YAlO3 in R32, N substituting for O (next to 2 Al and 2 Y), 8.33% N | r²SCAN | total spin moment per cell 0.998 μB
rhombohedral FeBiO3, neutral bismuth antisite on the iron site, 30-atom host supercell | PBE | total spin moment per cell 5 μB | largest single-site spin moment (m_max) 3.556 μB
GaAlO3 in R3, neutral Ga vacancy (6-fold site), 40-atom cell | LDA | total spin moment per cell 3 μB | largest single-site spin moment (m_max) 0.323 μB
GaFeO3 in R32, Cd substituting for Ga, 1 in 8 | PBE (remark: not the ground state) | total spin moment per cell 31 μB | largest single-site spin moment (m_max) 3.919 μB
rhombohedral ZnGeN2 in R-3m, neutral germanium vacancy, 28-atom host supercell | r2SCAN+rVV10 | total spin moment per cell 3.981 μB | largest single-site spin moment (m_max) 0.296 μB
W3MoO12 in P4, Ta substituting for W (site 3 of 3), 1 in 6 | LDA (remark: doubtful) | total spin moment per cell 0.485 μB | largest single-site spin moment (m_max) 0.034 μB
ZnO, nitrogen replacing oxygen, doped with 4.17% nitrogen | PBE | total spin moment per cell 0.998 μB | largest single-site spin moment (m_max) 0.388 μB
trigonal Al3Ga3As5Sb in P3m1, neutral interstitial aluminum, 36-atom host supercell | PBE+D3(BJ) (remark: doubtful) | total spin moment per cell 0.372 μB | largest single-site spin moment (m_max) 0.017 μB
GeSiO4 in I41md, Bi substituting for Ge, 1 in 6 | PBEsol (remark: doubtful) | total spin moment per cell 0.374 μB | largest single-site spin moment (m_max) 0.093 μB
monoclinic PtSnS2Te2 in Cm, bromine replacing tellurium (site 3 of 3), 1 in every 8 substituted | PBE0 (remark: doubtful) | total spin moment per cell 0.002 μB | largest single-site spin moment (m_max) 0.001 μB
tetragonal InLiCs2Cl4 in P4mm, tellurium replacing chlorine (next to 1 Li), 1 in every 16 substituted | PBEsol | total spin moment per cell 1 μB | largest single-site spin moment (m_max) 0.347 μB
monoclinic Ca4GeN4 in P21/c, antimony replacing germanium, 1 in every 4 substituted | PBEsol (remark: doubtful) | total spin moment per cell 0.333 μB | largest single-site spin moment (m_max) 0.006 μB